Simulation summary

When an F atom (bonded to Hf; one of 2 alike) of intact adsorbed HfF4 on Mo(110) slab with a p(2×1) array of O adatoms in threefold-coordinated hollows (½ monolayer) (adsorbed at an areal density of 0.89/nm²) is calculated with r²SCAN on r²SCAN+rVV10 geometries, the Bader charge of F (ground state) is -0.67 e, the Bader charge of F (with the core hole, counting its charge) is 0.05 e and the adsorbate's gain of Bader electrons with the core hole (which overstates the charge transfer) is 0.33.
We ran a collision-limit estimate on CCSD(T)//PBE0-D3(BJ) on the gas-phase reaction SnCl3I → SnCl3 + I (remark: not checked against measurements) and found that its log10 of an upper bound on the high-pressure rate constant in s⁻¹ (200 °C) is -9.5, its log10 of an upper bound on the high-pressure rate constant in s⁻¹ (300 °C) is -4.9 and its log10 of an upper bound on the high-pressure rate constant in s⁻¹ (400 °C) is -1.7.
When the band of the antisymmetric N-H stretch of weakly hydrogen-bonded NH2 bonded to Al (4 modes per cell) at the reacting site before the step N-H* + Hf(NMe2)4 → N-Hf(NMe2)3* + HNMe2 on AlN(10-10), with one NH2 on each top Al and one H on each top N (0.9 nm² cell) is calculated with rev-vdW-DF2 (remark: not checked against measurements), the infrared intensity (per cell, field normal to the surface) is 1.4 km/mol.
We ran r²SCAN+SOC + Boltzmann transport with a constant relaxation time on Hf2Si in I4/mcm (r2SCAN structure) (remark: the same calculation in r2SCAN missed its lab check on Hall coefficients for a constant mean free path; a component's sign depends on the scattering that is assumed; so anisotropic that a polycrystal's value can lie far from the mean) and found that its ordinary weak-field Hall coefficient at 295 K (negative if electron-like) (field along a) is 1.34 ×10⁻¹⁰ m³/C, its ordinary weak-field Hall coefficient at 295 K (negative if electron-like) (field along c) is 24.0 ×10⁻¹⁰ m³/C and its ordinary weak-field Hall coefficient at 295 K (negative if electron-like) (averaged over directions) is 8.91 ×10⁻¹⁰ m³/C.